Calculated properties

tetragonal CuPd4Sr2Ge3 (P-4m2) | r2SCAN | N(E_F) 0.47 per eV per atom